DFT results

When the (001) monoclinic NbPO$_{5}$ surface in C2 is calculated with r2SCAN (remark: may be polar), the surface energy is 0.38 J/m2.
We ran r2SCAN on the (110) surface of ZrTc in Pm-3m and found that its surface energy is 2.35 J/m2.
We ran r2SCAN on the (120) surface plane of orthorhombic V$_{2}$P (vanadium phosphide) in Pnnm and found that its surface energy is 2.38 J/m2.
We ran PBEsol on the (100) surface of ScMoFeRu3Ga2 in Cmme and found that its surface energy is 2.28 J/m2.
We ran r2SCAN on the (101) surface plane of monoclinic TaVS$_{6}$ (tantalum vanadium sulfide) in Pm and found that its surface energy is 0.06 J/m2.
When the (110) surface plane of monoclinic NiFe$_{2}$O$_{4}$ (nickel iron oxide) in C2/m is calculated with r2SCAN+U, the surface energy is 1.56 J/m2.
We ran r2SCAN on the (11-20) surface of PaOs3B in P-6m2 and found that its surface energy is 1.94 J/m2.
When the (11-21) surface plane of hexagonal SnS$_{2}$ (tin sulfide) in P6$_{3}$/mmc is calculated with r2SCAN+rVV10 (remark: perhaps lowered by a distortion), the surface energy is 0.32 J/m2.
We ran r2SCAN+rVV10 on the (20-1) surface plane of monoclinic Zn$_{2}$BeIn$_{4}$Te$_{9}$ (zinc beryllium indium telluride) in C2 and found that its surface energy is 0.46 J/m2.
When the (001) orthorhombic BaB$_{3}$C$_{2}$N surface in Cmcm is calculated with r2SCAN, the surface energy is 0.81 J/m2.
When the (20-21) surface of TiGeSb2S6 in P6322 is calculated with r2SCAN+rVV10 (remark: perhaps lowered by a distortion), the surface energy is 0.23 J/m2.
We ran r2SCAN+rVV10 on the (100) triclinic C$_{5}$H$_{4}$ surface in P1 and found that its surface energy is 0.10 J/m2.
When the (11-22) surface plane of hexagonal Mo$_{2}$Mn$_{3}$Si (molybdenum manganese silicide) in P6$_{3}$/mmc is calculated with r2SCAN+rVV10, the surface energy is 2.59 J/m2.
When the (22-43) rhombohedral Fe-Al compound Fe$_{8}$Al surface in R-3 is calculated with r2SCAN, the surface energy is 2.37 J/m2.
We ran r2SCAN+rVV10 on the (11-2) surface plane of monoclinic Fe$_{7}$Ge (iron germanide) in C2/m and found that its surface energy is 2.69 J/m2.
When the (10-12) surface of Sc2Fe3Si in P63/mmc is calculated with PBEsol, the surface energy is 2.24 J/m2.
We ran r2SCAN on the (110) surface plane of monoclinic Nd$_{2}$ZrVO$_{6}$ (neodymium zirconium vanadium oxide) in P2$_{1}$/c and found that its surface energy is 1.53 J/m2.
When the (10-10) α-BeO surface is calculated with r2SCAN+rVV10, the surface energy is 1.79 J/m2.
When the (321) cubic V-Fe-Co compound V$_{3}$FeCo$_{4}$ surface in Im-3m is calculated with r2SCAN+rVV10, the surface energy is 3.21 J/m2.
When the (001) surface of Fe7Co3Al10 in P4/mmm is calculated with r2SCAN, the surface energy is 2.65 J/m2.
When the (011) orthorhombic Zr$_{2}$CN$_{4}$ surface in Immm is calculated with r2SCAN, the surface energy is 0.77 J/m2.
We ran r2SCAN on the (210) D03 GaFe$_{3}$ surface in Fm-3m and found that its surface energy is 2.00 J/m2.
We ran r2SCAN on the (110) surface of Sr2BeSi2O7 in P-421m and found that its surface energy is 1.19 J/m2.
We ran r2SCAN+rVV10 on the (110) cubic Sr-Hg-Sn compound SrHgSn surface in F-43m and found that its surface energy is 0.76 J/m2.